DFT results

Th₃SbAs₃ (#198) was studied in r²SCAN+rVV10, Reuss's bound at 300 K, where its Reuss bulk modulus at 300 K by r2SCAN equals 94.1 GPa.